Simulation summary

With r²SCAN, we obtain for one O atom captured by the N monovacancy in cubic ZrN (Fm-3m, #225) (O coordinated by 6 Zr) (remark: not checked against measurements) a vacancy trapping energy of interstitial oxygen neglecting zero-point energy (positive when trapping is favorable) of 4.01 eV and an Eb of interstitial O to the vacancy (with ZPE, Eb > 0 for attraction) of 4.06 eV.
Calculations on a lone W adatom at a step of V(110) whose edge runs along a close-packed row with transition-state theory on r²SCAN+rVV10 with PBEsol's prefactor (remark: this method missed its lab check on barriers; the adatom is metastable, as it's lower once it enters or rearranges the surface) yield a terrace hopping rate per path at 25 °C of 1.1e+07 s⁻¹, a terrace hopping rate per path at 100 °C of 1.2e+08 s⁻¹, a terrace hopping rate per path at 250 °C of 1.8e+09 s⁻¹ and a terrace hopping rate per path at 400 °C of 8.2e+09 s⁻¹.
With GGA-PBEsol, we obtain for perovskite SrTiO3 with 6 Nd for Sr and 6 Al for Ti in 8 formula units (one quasi-random cell, stress-free, space group Amm2, pseudocubic axes a ≤ b ≤ c, single domain at 0 K and fixed strain) (remark: the same calculation in r2SCAN+rVV10 missed its lab check; omits the quantum motion that keeps real SrTiO3 non-polar) an average static dielectric constant of 31.8, a static dielectric constant along a of 33.1, a static dielectric tensor component εbb of 31.2 and an εc(0) of 31.2.
With r²SCAN+rVV10, we obtain for a monolayer of HfOI2 isostructural with NbOI2 (relaxed from a polar initial structure) (remark: not checked against measurements; it has no polar well) a height difference h between the uppermost and lowermost atomic planes of 4.15 Å.
Calculations on an O atom (neighbours Zn at 1.84 Å (which has 4 O), Zn at 1.88 Å (4 O), Zn at 1.89 Å (4 O); 3.46 Å from the defect) at an O vacancy holding one H (charge -1; as H on metal; the missing O was bonded to 4 Zn; nearest metals Zn at 1.6 Å, Zn at 1.8 Å, Zn at 2.1 Å, Zn at 2.3 Å and Zn at 3.1 Å) in amorphous Ga-Zn oxide (Ga:Zn = 1:5) with LAK on r²SCAN geometries (remark: such values missed their lab check; a learned potential made the glass; it may ionize in a larger cell; metals trap two of the electrons, and in HSE06 such forms are almost never as stable as charge +1) yield a ¹⁷O quadrupole coupling constant (C_Q) of 4.28 MHz and an electric field gradient asymmetry parameter of 0.19.
Calculations on a titanium substitutional on aluminum (TiAl) in wurtzite AlN (P63mc, #186) (total magnetization (μB): 0 for q = +1, 1 for q = 0) with r²SCAN (remark: such energies were too low in their lab check) yield a vertical emission energy for radiative electron capture at charge state +1 of 0.88 eV, a Franck-Condon photoionization energy for electron release from charge 0 of 2.47 eV, a vertical photoluminescence energy for hole capture at charge 0 of 2.43 eV and a vertical photoionization energy for hole emission from charge state +1 of 4.02 eV.
Calculations on the first transition state in the aqueous cleavage of the Zn-O bond of Zn(OH)(H2O)2-OSn(OH)3 (a cluster model of an oxide of In, Ga, Zn or Sn, such as IGZO or ITO) by F⁻ (3 further explicit waters, etchant at 1 mol/L, a path on which the metal first binds the new group; at this point: Zn-F forms) with ωB97M-V/SMD//B3LYP-D4 yield a Zn-O WBO (bond to leaving group) of 0.17.
With ωB97X-D3(BJ), we obtain for the gas-phase protolysis SiH(N(CH3)2)3 + CH3OH → Si(N(CH3)2)3(OCH3) + H2 a reacting Si-H bond length in reactant 1 of 1.49 Å, a Mayer bond order in reactant 1 of the Si–H bond involved in the reaction of 0.97, a Hirshfeld partial charge on the Si atom of the first reactant of 0.41 e, a d(H–O) of the reacting bond in the second reactant of 0.96 Å and a Mayer bond index for the H-O bond that reacts in the second reactant of 0.98.